{"formula": "rock-salt magnesium oxide", "xc": "PBE0", "static εr": 10.0, "measured": "static permittivity = 9.83"}
{"formula": "zinc-blende ZnSe", "sg": "F-43m", "xc": "DFT-PBE", "static εr": 10.8, "measured": "static permittivity = 8.7"}
{"formula": "zinc-blende GaP", "sg": "F-43m", "xc": "DFT-r2SCAN", "static εr": 11.4, "measured": "static permittivity = 11.1 (zincblende, 298 K)"}
{"formula": "wurtzite gallium nitride", "xc": "B3LYP", "static εr": 9.9, "measured": "static permittivity = 8.9 (300 K)"}
{"formula": "cristobalite-like boron phosphate", "xc": "DFT-PBEsol", "static εr": 4.9}
{"formula": "strontium azide", "sg": "Fddd", "xc": "DFT-PBEsol", "static εr": 6.5, "measured": "static permittivity = 8.3"}
{"formula": "stibiocolumbite (NbSbO4)", "xc": "r2SCAN+D4", "static εr": 64.6}
{"formula": "BaCuB2O5", "sg": "C2", "xc": "DFT (LDA)", "static εr": 8.9, "measured": "static permittivity = 7.3 (ceramic, microwave frequency)"}